Simulation summary

crystal; symmetry; case; method; remark; result
Co2RhNi3Sc6; Immm, No. 71; -; SevenNet-l3i5 (machine-learned potential); -; heat of formation -0.57 eV/atom
TiRu3; Pm-3m, No. 221; -; HISS+SOC; -; volume per atom 13.6 Å3/atom
N2S3O2; C2/c, No. 15; at a pressure of 2 GPa; RS-DDH; -; calculated energy band gap 2.59 eV
lithium aluminum diselenide; R-3m, No. 166; -; DFT (PBEsol); -; heat of formation -1.04 eV/atom
KBaGaO3; C2/m, No. 12; -; HLE16; doubtful; directionally averaged hole effective mass (harmonic mean) 3.330 mₑ
Ba2TiSnO6; Fm-3m; -; MS2; -; heat of formation -2.91 eV/atom
Sc3Zr; P-6m2, No. 187; -; r2SCAN meta-GGA; -; volume per atom 24.5 Å3/atom
ordered SrZn0.5Cd0.5OSe; Cm, No. 8; -; HSE06 hybrid DFT; doubtful: it includes the strain energy of another functional's geometry; heat of formation -1.82 eV/atom